We ran optB88-vdW on rev-vdW-DF2 geometries on an ordered monolayer of the phosphonic acid C12H27O3P (R-PO(OH)2 → RPO3H* + ½ H2, R = dodecyl) on bare Au(111) surface (3.43 molecules per nm², 1 per cell) (remark: this kind of calculation missed its lab check; such changes were mostly too negative; noisy by about 0.05 eV; without the herringbone reconstruction) and found that its ΔWF upon coating is -0.77 eV.
We ran r2SCAN+rVV10 on a rearranged form of amorphous SiO2 with OH, after replacing 4.1 OH per nm² by F (1.45 nm² cell) (remark: a rebuilt layer, which a real surface needn't reach; from a provisional projection; one patch of a glass that a learned potential made) and found that its initial-state average ICOHP of the back bonds to O left unbroken, for surface Si that gains 1 added F neighbors is -8.86 eV and its ⟨ICOHP⟩ of intact Si–O backbonds, after modification, surface Si with 1 added F is -9.02 eV.
We ran optB86b-vdW on r2SCAN geometries on Ta diffusing by the vacancy mechanism in cubic NiAl (nickel monoaluminide) in Pm-3m, #221 (on Ni's site, paired with a vacancy of Ni) (remark: not checked against measurements) and found that its solute–vacancy binding energy (positive = attractive) is 0.17 eV.
When a single H atom on freestanding graphene with a pore formed by removing one C₆ ring and replacing the 6 edge atoms with N is calculated with r2SCAN+rVV10 (remark: barely checked against measurements), the adsorption energy at the most favorable site (isolated-atom reference, positive if exothermic) is 3.43 eV, the energy relative to ½ H2 (at its deepest site) is -1.10 eV and the energy relative to an adatom on the pristine sheet (at its deepest site) is -2.57 eV.